Ca2BiSbO7 (Imma, #74)
functional: SOGGA11
E_mix (ref. Ca2Bi2O7 and Ca2Sb2O7, both Imma): 16.02 meV/atom